Calculated properties

crystal; symmetry; system; theory; boron-11 quadrupole coupling constant (QCC) [MHz]; integrated spin magnetization in the atom's Voronoi volume [electrons]
h-BN; P63/mmc; Mg on B's site next to a vacancy of N, at the measured lattice, charge +1, spin 1/2, about Cs symmetry, nucleus: B with 3 N at 1.42 to 1.47 Å, 1.42 Å from the atom with the most spin, mean of 2 alike; r²SCAN on HSE06 geometries; 3.67; 0.011